Computed values

When an O atom (bonded to 2 In and 2 Zn at 1.89 to 2.30 Å) in amorphous InZnO_x (In/Zn = 1/2) (pristine, quenched model 7) is calculated with r2SCAN with semicore states (remark: such values missed their lab check; a learned potential made the glass), the NQCC C_Q for ¹⁷O is -2.09 MHz.